Calculated properties

With transition-state theory on optB88-vdW//r2SCAN+rVV10, we obtain for HfCl4 adsorbed on a full inhibitor layer of bis(dimethylamino)dimethylsilane (bound by SiMe2(NMe2)2 → SiC6H17N2* + ½ H2; 1.9 per nm²) on clean Ru(0001) (lateral cell area 1.57 nm², under 10 Pa of gas) (remark: not checked against measurements; with estimated vibrations) a log10 of the equilibrium fractional coverage of the molecular (non-dissociated) precursor state at 250 °C, ignoring its reactions of -5.8. With transition-state theory on HSE06-D3(BJ)//r2SCAN+rVV10, we obtain for (cyclopentadienyl)tris(dimethylamido)hafnium adsorbed on a full inhibitor layer of butanoic acid (bound by nPrCOOH + OH* → C4H7O2* + H2O; 3.4 per nm²) on non-crystalline SiO2 with 4.1 surface OH groups per square nanometer (lateral cell area 1.45 nm², under 10 Pa of gas) (remark: not checked against measurements; one patch of a glass that a learned potential made; the slab has a lower form; with estimated vibrations) a log10 of the equilibrium fractional coverage of the molecular (non-dissociated) precursor state at 250 °C, ignoring its reactions of -7.5. Calculations on (cyclopentadienyl)trimethoxohafnium adsorbed on a full inhibitor layer of butanethiol (bound by BuSH → C4H9* + S* + ½ H2; 2.7 per nm²), less one molecule per cell, on clean W(110) (lateral cell area 1.48 nm², under 10 Pa of gas) with transition-state theory on rev-vdW-DF2//r2SCAN+rVV10 (remark: not checked against measurements; with estimated vibrations) yield a log10 of the equilibrium fractional coverage of the molecular (non-dissociated) precursor state at 250 °C, ignoring its reactions of -6.8. Calculations on tetrakis(dimethylamido)zirconium adsorbed on a full inhibitor layer of acetylacetone (enol) (bound by Hacac → C5H7O2* + ½ H2; 2.7 per nm²), less one molecule per cell, on clean Cu(111) (lateral cell area 1.48 nm², under 10 Pa of gas) with transition-state theory on optB88-vdW//r2SCAN+rVV10 (remark: not checked against measurements; the inhibitors move aside, over an unknown barrier; with estimated vibrations) yield a log10 of the equilibrium fractional coverage of the molecular (non-dissociated) precursor state at 250 °C, ignoring its reactions of -9.8. With transition-state theory on rev-vdW-DF2//r2SCAN+rVV10, we obtain for bis(ethylcyclopentadienyl)ruthenium adsorbed on a full inhibitor layer of CF3COOH (bound by CF3COOH → C2O2F3* + ½ H2; 5.6 per nm²) on bare TiN(100) surface (lateral cell area 1.78 nm², under 10 Pa of gas) (remark: not checked against measurements; with estimated vibrations) a log10 of the equilibrium fractional coverage of the molecular (non-dissociated) precursor state at 250 °C, ignoring its reactions of -8.5. Calculations on H2 adsorbed on amorphous Si3N4 with 4.3 NH2 and 4.3 NH per nm², carrying the product of Mo(PhEt)2 → Mo(PhEt)* + PhEt (lateral cell area 1.16 nm², under 10 Pa of gas) with transition-state theory on HSE06-D3(BJ)//r2SCAN+rVV10 (remark: not checked against measurements; one patch of a glass that a learned potential made; the precursor's own reaction is doubtful; the slab has a lower form) yield a log10 of the equilibrium fractional coverage of the molecular (non-dissociated) precursor state at 250 °C, ignoring its reactions of -7.5. Calculations on HfCl4 adsorbed on a full inhibitor layer of aniline (bound by aniline + OH* → C6H6N* + H2O; 2.3 per nm²), less one molecule per cell, on hydroxylated (-111) surface of monoclinic ZrO2, with 4.5 bridging OH groups per nm² (lateral cell area 1.33 nm², under 10 Pa of gas) with transition-state theory on optB88-vdW//r2SCAN+rVV10 (remark: not checked against measurements; with estimated vibrations) yield a log10 of the equilibrium fractional coverage of the molecular (non-dissociated) precursor state at 250 °C, ignoring its reactions of 0.0. With transition-state theory on optB88-vdW//r2SCAN+rVV10, we obtain for Mo(CO)6 adsorbed on Si(100)-(2×1) surface with one OH and one H per dimer and all OH groups aligned on one side of the row (lateral cell area 1.18 nm², under 10 Pa of gas) (remark: not checked against measurements) a log10 of the equilibrium fractional coverage of the molecular (non-dissociated) precursor state at 250 °C, ignoring its reactions of -8.0. Calculations on dicarbonyl(methylcyclopentadienyl)(nitrosyl)molybdenum adsorbed on a full inhibitor layer of acetic acid (bound by AcOH → C2H3O* + O* + ½ H2; 3.9 per nm²), less one molecule per cell, on clean Mo(110) (lateral cell area 1.54 nm², under 10 Pa of gas) with transition-state theory on optB88-vdW//r2SCAN+rVV10 (remark: not checked against measurements; with estimated vibrations) yield a log10 of the equilibrium fractional coverage of the molecular (non-dissociated) precursor state at 250 °C, ignoring its reactions of 0.0. With transition-state theory on optB88-vdW//r2SCAN+rVV10, we obtain for (cyclopentadienyl)indium adsorbed on non-crystalline Al2O3 with 7.2 surface OH groups per square nanometer (lateral cell area 1.11 nm², under 10 Pa of gas) (remark: not checked against measurements; one patch of a glass that a learned potential made; the adsorbed molecule has a nearly broken bond; the slab has a lower form) a log10 of the equilibrium fractional coverage of the molecular (non-dissociated) precursor state at 250 °C, ignoring its reactions of -2.9. With transition-state theory on optB88-vdW//r2SCAN+rVV10, we obtain for trichloro(cyclopentadienyl)hafnium adsorbed on non-crystalline HfO2 with 6.7 surface OH groups per square nanometer (lateral cell area 1.19 nm², under 10 Pa of gas) (remark: not checked against measurements; one patch of a glass that a learned potential made) a log10 of the equilibrium fractional coverage of the molecular (non-dissociated) precursor state at 250 °C, ignoring its reactions of 0.0. With transition-state theory on rev-vdW-DF2//r2SCAN+rVV10, we obtain for bis(acetylacetonato)dioxomolybdenum adsorbed on non-crystalline Ta2O5 with 4.7 surface OH groups per square nanometer (lateral cell area 1.27 nm², under 10 Pa of gas) (remark: not checked against measurements; one patch of a glass that a learned potential made; the slab has a lower form) a log10 of the equilibrium fractional coverage of the molecular (non-dissociated) precursor state at 250 °C, ignoring its reactions of -2.6. Calculations on tricarbonyl(trimethylenemethane)ruthenium adsorbed on a full inhibitor layer of acetic acid (bound by AcOH + OH* → C2H3O2* + H2O; 4.1 per nm²), less one molecule per cell, on amorphous TiO2 with 4.1 OH per nm² (1.46 nm² cell, gas at 10 Pa) with transition-state theory on optB88-vdW//r2SCAN+rVV10 (remark: not checked against measurements; one patch of a glass that a learned potential made; with estimated vibrations) yield a log10 of the equilibrium fractional coverage of the molecular (non-dissociated) precursor state at 250 °C, ignoring its reactions of -5.1.